DFT results

Calculations on monoclinic In4BNP4 [Cm] with DFT-HSE06 yield a mean distance from In to its nearest neighbour of 2.381 Å.
Calculations on Al3InN2PAs [Cm] with DFT-r2SCAN yield a mean distance from In to its nearest neighbour of 2.200 Å and a mean distance from Al to its nearest neighbour of 2.011 Å.
With DFT-r2SCAN, we obtain for Al3InNP3 [Cm] a mean distance from In to its nearest neighbour of 2.282 Å and a mean distance from Al to its nearest neighbour of 2.037 Å.